Computed values

| crystal | space group | theory | remark | reciprocal of the direction-averaged inverse hole effective mass [m_e] |
|---|---|---|---|---|
| Bi4P2Se3 | P-3m1 | LDA | doubtful: the gap is so narrow that the bands may be inverted | 0.375 |